{"formula": "silicon", "sg": "No. 227", "case": "Nb_Si at the vacancy-type Frank partial, Burgers vector 1/3⟨111⟩, line along ⟨110⟩, fault plane (111), core structure: 5/7 ring, with every atom fourfold, one defect per 15.4 Å of line", "xc": "HSE06 on r2SCAN geometries", "remark": "the same calculation in r2SCAN missed its lab check", "binding energy to the dislocation (positive if they attract, charge 0) [eV]": 2.27, "binding energy to the dislocation (positive if they attract, charge +1) [eV]": 2.17}
{"formula": "Hf2CuSi4", "sg": "No. 63", "case": "relaxed using the r2SCAN functional, c the shortest axis and b the longest", "xc": "LAK", "ballistic conductance per area (across the (111) plane) [×10¹⁵ S/m²]": 0.355}
{"formula": "BaCu8P4", "sg": "I4/m", "case": "r2SCAN structure", "xc": "r2SCAN with spin–orbit coupling + Boltzmann transport with a constant relaxation time", "remark": "the same calculation in r2SCAN missed its lab check on Hall coefficients for a constant mean free path; so anisotropic that a polycrystal's value can lie far from the mean", "ordinary weak-field Hall coefficient at 295 K (negative if electron-like) (field along a) [×10⁻¹⁰ m³/C]": 2.72, "ordinary weak-field Hall coefficient at 295 K (negative if electron-like) (field along c) [×10⁻¹⁰ m³/C]": 10.5, "ordinary weak-field Hall coefficient at 295 K (negative if electron-like) (averaged over directions) [×10⁻¹⁰ m³/C]": 5.32}
{"formula": "the transition state for diffusion of O into the Nb(110) surface", "case": "1.6 O atoms/nm², between its most stable site on the surface and that up to 2.15 Å deep", "xc": "rev-vdW-DF2", "largest displacement of a host atom [Å]": 0.58, "strain energy of the host lattice [eV]": 0.79}
{"formula": "(Zn, Hf)-codoped w-GaN with Zn on 16.7% and Hf on 16.7% of cation sites", "case": "(0001) film, biaxial strain ε = -2%, one Ga32Zn8Hf8N48 quasirandom cell, no domain walls", "xc": "DFT-r2SCAN", "remark": "not checked against measurements", "piezoelectric constant e33 [C/m²]": 0.86, "piezoelectric constant e31 [C/m²]": -0.62, "piezoelectric constant e15 [C/m²]": -0.36, "piezoelectric constant e31,f of a clamped film [C/m²]": -0.94}
{"formula": "SrIrGe3", "sg": "No. 107", "case": "r2SCAN-relaxed structure", "xc": "DFT-r2SCAN", "ballistic conductance per area (across the (001) plane) [×10¹⁵ S/m²]": 0.448, "ballistic conductance per area (across the (100) plane) [×10¹⁵ S/m²]": 0.328, "ballistic conductance per area (across the (110) plane) [×10¹⁵ S/m²]": 0.321, "ballistic conductance per area (across the (101) plane) [×10¹⁵ S/m²]": 0.366, "ballistic conductance per area (across the (111) plane) [×10¹⁵ S/m²]": 0.340}
{"formula": "dysprosium-doped tetragonal HfO2 (space group P42/nmc) with Dy on 12.5% of its cation sites and compensating vacancies on 3.12% of its O sites", "case": "unstressed, disorder represented by a single Hf28Dy4O62 quasirandom cell", "xc": "DFT-PBEsol", "remark": "not checked against measurements; the tetragonal cell is distorted, and is tetragonal only on average", "shortest edge of the pseudocubic cell [Å]": 5.102, "middle edge of the pseudocubic cell [Å]": 5.105, "longest edge of the pseudocubic cell [Å]": 5.123}
{"formula": "amorphous Al2O3 bearing 7.2 OH groups per square nanometer", "case": "Cl atom (in Cl3Hf; bonded to Hf; Cl-Hf 2.36 Å) of the adsorbed product of the step O-H* + HfCl4 → O-HfCl3* + HCl, at a coverage of 0.90/nm²", "xc": "r2SCAN on r2SCAN+rVV10 geometries", "remark": "one small patch, and a learned potential made the glass; the surface is metastable, as it has a lower form; the product may have lower forms", "Bader charge of Cl (ground state) [e]": -0.63, "Bader charge of Cl (with the core hole, counting its charge) [e]": 0.09, "adsorbate's gain of Bader electrons with the core hole (which overstates the charge transfer)": 0.22}
{"formula": "RhB", "sg": "P63/mmc", "case": "averaged over orientations, single crystal with fully diffuse surfaces", "xc": "r2SCAN + a Boltzmann size-effect model", "remark": "not checked against measurements; its bulk resistivity comes from a calculation that missed its lab check", "square-wire resistivity at 295 K (5 nm wide) [μΩ cm]": 46.0, "square-wire resistivity at 295 K (10 nm wide) [μΩ cm]": 26.9, "square-wire resistivity at 295 K (20 nm wide) [μΩ cm]": 17.2, "square-wire resistivity at 295 K (50 nm wide) [μΩ cm]": 11.2}
{"formula": "a-In–Ga–Zn–O with cation ratio In:Ga:Zn = 1:1:2", "case": "O atom (neighbours Ga at 1.85 Å (which has 4 O), Zn at 1.96 Å (4 O), Zn at 2.06 Å (4 O), In at 2.27 Å (6 O); 2.86 Å from the defect) at an O vacancy (charge +2; the missing O was bonded to 1 In, 1 Ga and 2 Zn; nearest metals Zn at 2.4 Å, In at 2.4 Å, Zn at 2.6 Å, Ga at 2.8 Å and Ga at 3.6 Å), broadening = 1 eV, energy calibrated to expt. ZnO peak", "xc": "r2SCAN with a full core hole", "remark": "not checked against measurements; a learned potential made the glass; includes a lasting rearrangement of the glass", "peak cross-section of the O K-edge absorption (1st of 4 peaks) [Mb]": 0.81, "peak cross-section of the O K-edge absorption (2nd of 4 peaks) [Mb]": 0.93, "peak cross-section of the O K-edge absorption (3rd of 4 peaks) [Mb]": 0.89, "peak cross-section of the O K-edge absorption (4th of 4 peaks) [Mb]": 0.49}
{"formula": "a-In–Ga–Zn–O with cation ratio In:Ga:Zn = 1:3:2", "case": "Ga atom (bonded to 4 O; 3.38 Å from the defect) at an O vacancy (charge +2; the missing O was bonded to 1 Ga and 2 Zn; nearest metals Zn at 2.4 Å, Zn at 2.6 Å, Ga at 2.8 Å, Ga at 3.4 Å and Ga at 3.4 Å)", "xc": "DFT-r2SCAN", "remark": "such values missed their lab check; a learned potential made the glass", "quadrupole coupling C_Q of ⁷¹Ga [MHz]": 9.8, "field-gradient asymmetry η": 0.26}
{"formula": "Bi_Ga in free-standing monolayer GaS", "xc": "rev-vdW-DF2", "remark": "its spin or shape changed in this method; such values missed their lab check", "transition level above valence band (0/-1) [eV]": 2.39, "transition level below conduction band (0/-1) [eV]": 0.04, "transition level relative to the vacuum level (0/-1) [eV]": -4.05, "transition level above valence band (-1/-2) [eV]": 3.05, "transition level below conduction band (-1/-2) [eV]": -0.62, "transition level relative to the vacuum level (-1/-2) [eV]": -3.40}
{"formula": "the reaction Ru(PhEt)(chd)* → Ru(chd)* + PhEt* on Ru(10-11)", "case": "PhEt: ethylbenzene, chd: 1,3-cyclohexadiene", "xc": "r2SCAN+rVV10//rev-vdW-DF2", "remark": "the same calculation in rev-vdW-DF2 missed its lab check; the path may rise further; only an estimate, as no saddle converged", "activation barrier from the adsorbed reactant [eV]": 0.85, "energy of the transition state relative to the gas-phase reactant [eV]": -1.73}
{"formula": "amorphous In-Ga-Zn oxide (In:Ga:Zn = 4:2:3)", "case": "O atom (neighbours Zn at 1.93 Å (which has 4 O), Zn at 2.06 Å (4 O), Zn at 2.07 Å (4 O), In at 2.18 Å (5 O); 2.58 Å from the defect) at an O vacancy (charge +2; the missing O was bonded to 2 In and 2 Zn; nearest metals In at 2.2 Å, Zn at 2.3 Å, Zn at 2.4 Å, In at 2.5 Å and In at 3.4 Å), 1 eV broadening, energy scale calibrated to ZnO's measured peak", "xc": "r2SCAN with half a core hole", "remark": "such values missed their lab check; a learned potential made the glass", "onset of the O K-edge absorption (where the cross-section reaches 0.25 Mb) [eV]": 531.40, "centroid of the O K-edge absorption (over 528 to 548 eV) [eV]": 538.63, "peak energy of the O K-edge absorption (1st of 3 peaks) [eV]": 534.9, "peak energy of the O K-edge absorption (2nd of 3 peaks) [eV]": 536.8, "peak energy of the O K-edge absorption (3rd of 3 peaks) [eV]": 539.5}
{"formula": "amorphous SiOC (9 at.% C, no H, modeled as Si42C10O64)", "case": "one CO2 molecule, single-cell bottleneck, center-to-nearest-atom distance 2.83 Å in the pristine glass, closest approach 2.84 Å between C and O, evaluated at the transition state", "xc": "r2SCAN+rVV10", "remark": "the glass is a bond-switching model; for the intact gas, which may also react with the glass; one of the path's saddles is unconfirmed, so the barrier may be too low", "harmonic wavenumber of the guest with the glass held still (7th highest mode) [cm-1]": 80, "harmonic wavenumber of the guest with the glass held still (8th highest mode) [cm-1]": 60}
{"formula": "Al2O3-covered GaN(0001)", "case": "Al atom (bonded to 5 O at 1.82 to 1.93 Å; 2.3 Å from the defect's centre; 4.2 Å into the amorphous Al2O3 from the interface at the N face (000-1) of GaN) at interstitial H (charge +1; 3.5 Å into the amorphous Al2O3 from the interface at the N face (000-1) of GaN) in a stack", "xc": "PBEsol ΔSCF on HSE06 geometries", "remark": "atoms' shifts narrowly missed their lab check; one small model of the interface; the glass has partly ordered; includes a wider rearrangement of the stack; the frozen core made Al's shifts 12% off in test molecules", "core-level Al 2p binding-energy shift (relative to the mean line inside the amorphous Al2O3 without the defect) [eV]": 0.72, "initial-state part of the Al 2p shift (relative to the mean line inside the amorphous Al2O3 without the defect) [eV]": 0.73, "final-state (screening) part of the Al 2p shift (relative to the mean line inside the amorphous Al2O3 without the defect) [eV]": -0.01}